Mg$_{2}$CdZnO$_{4}$ (I-42m), biaxially strained by +2.4% in the (001) plane / rev-vdW-DF2 / energy relative to the unstrained structure 3.305 meV/atom / average in-plane stress (σ$_{xx}$ + σ$_{yy}$)/2 (tensile > 0) 1.640 GPa
BaSrZn$_{2}$SiGa (P3m1), cell parameters taken from BaSrZn$_{2}$SiSn / PBEsol / phonon contribution to the basal-plane electrical resistivity at 300 K 57.82 μΩ cm / ρ$_{ph}$(300 K) along c 143.9 μΩ cm / electron-phonon interaction constant lambda 0.488 / mean free path of electrons at 300 K 3.480 nm